Simulation summary

[transition-state theory on optB88-vdW//r²SCAN+rVV10] methylated amorphous SiO2 (a model of SiOCH), with 2.8 Si-CH3 and 1.4 OH per nm², reaction [C4H10O3P]* + Ru(tmm)(CO)3 → [C4H10O3P]Ru(tmm)(CO)2* + CO (Ru(tmm)(CO)3 = tricarbonyl(trimethylenemethane)ruthenium) at a full inhibitor layer of butylphosphonic acid (bound by BuPO3H2 + OH* → PC4H10O3* + H2O; 0.7 per nm²), 1.45 nm² cell, gas at 10 Pa (remark: not checked against measurements; an unconfirmed saddle; one patch of a glass that a learned potential made; the slab may have a lower form; with estimated vibrations): lg(k/s⁻¹) for the reaction starting from the adsorbed state, 250 °C = -4.8
[transition-state theory on rev-vdW-DF2//r²SCAN+rVV10] amorphous HfO₂ with 6.7×10¹⁴ OH/cm², reaction O-H* + HfCp2Me2 → O-Hf(C5H5)Me2* + CpH (HfCp2Me2 = bis(cyclopentadienyl)dimethylhafnium) at a full inhibitor layer of acetylacetone (enol) (bound by Hacac + OH* → C5H7O2* + H2O; 3.3 per nm²), less one molecule per cell,, supercell area 1.19 nm², p_gas = 10 Pa (remark: not checked against measurements; from a constrained structure, not a true saddle; one patch of a glass that a learned potential made; with estimated vibrations): lg(k/s⁻¹) for the reaction starting from the adsorbed state, 250 °C = -29.2
[transition-state theory on optB88-vdW//r²SCAN+rVV10] amorphous Al₂O₃ with 7.2×10¹⁴ OH/cm², reaction benzaldehyde → benzaldehyde* (bound by its C and its O), supercell area 1.11 nm², p_gas = 10 Pa (remark: r2SCAN+rVV10 missed its lab check on sticking probabilities; one patch of a glass that a learned potential made; the slab has a lower form; with estimated vibrations): lg(k/s⁻¹) for the reaction starting from the adsorbed state, 250 °C = 0.2
[transition-state theory on optB88-vdW//r²SCAN+rVV10] bare Mo(110), reaction HBpin → B(pin)* + H* (HBpin = pinacolborane), 1.12 nm² cell, gas at 10 Pa (remark: r2SCAN+rVV10 missed its lab check on sticking probabilities): lg(k/s⁻¹) for the reaction starting from the adsorbed state, 250 °C = 12.9, log10 of the back-reaction rate constant in s⁻¹ at 250 °C = 10.3, log10 of the reactive sticking probability at 250 °C = 0.0
[transition-state theory on optB88-vdW//r²SCAN+rVV10] amorphous Si3N4 with 4.3 NH2 and 4.3 NH per nm², reaction Ta(NtBu)(NMe2)3 → TaC10H27N4* (in which the surface's N-Si bond parts; Ta(NtBu)(NMe2)3 = (tert-butylimido)tris(dimethylamido)tantalum), 1.16 nm² cell, gas at 10 Pa (remark: r2SCAN+rVV10 missed its lab check on sticking probabilities; crowded by its periodic images; its edge-sharing tetrahedra may be unusually reactive; one patch of a glass that a learned potential made; the slab has a lower form; with estimated vibrations): lg(k/s⁻¹) for the reaction starting from the adsorbed state, 250 °C = -0.7
[transition-state theory on rev-vdW-DF2//r²SCAN+rVV10] bare Ru(0001), reaction [C2H5O]* + HfCp(NMe2)3 → NMe2* + [C2H5O]Hf(C5H5)(NMe2)2 (HfCp(NMe2)3 = (cyclopentadienyl)tris(dimethylamido)hafnium) at a full inhibitor layer of ethanol (bound by EtOH → C2H5O* + ½ H2; 5.7 per nm²), 1.57 nm² cell, gas at 10 Pa (remark: not checked against measurements; a lower path may exist; an inhibitor lifts off the surface, over an unknown barrier; from a constrained structure, not a true saddle; with estimated vibrations): lg(k/s⁻¹) for the reaction starting from the adsorbed state, 250 °C = -7.5
[transition-state theory on optB88-vdW//r²SCAN+rVV10] clean TiN(100), reaction Ru(EtCp)(dmpd) → Ru(EtCp)* + dmpd* (Ru(EtCp)(dmpd) = (2,4-dimethylpentadienyl)(ethylcyclopentadienyl)ruthenium) at a full inhibitor layer of ethanol (bound by EtOH → C2H5O* + ½ H2; 6.7 per nm²), supercell area 1.78 nm², p_gas = 10 Pa (remark: not checked against measurements; a surface atom is drawn up, over an unknown barrier; from a constrained structure, not a true saddle; with estimated vibrations): lg(k/s⁻¹) for the reaction starting from the adsorbed state, 250 °C = -56.2
[transition-state theory on HSE06-D3(BJ)//r²SCAN+rVV10] amorphous WO3 with 4.1 OH per nm² (a model of tungsten's native oxide), reaction [C4H10O3P]* + Ru(tmm)(CO)3 → [C4H10O3P]Ru(tmm)(CO)2* + CO (Ru(tmm)(CO)3 = tricarbonyl(trimethylenemethane)ruthenium) at a full inhibitor layer of butylphosphonic acid (bound by BuPO3H2 + OH* → PC4H10O3* + H2O; 1.4 per nm²), less one molecule per cell,, 1.46 nm² cell, gas at 10 Pa (remark: not checked against measurements; an unconfirmed saddle; one patch of a glass that a learned potential made; with estimated vibrations): lg(k/s⁻¹) for the reaction starting from the adsorbed state, 250 °C = -9.1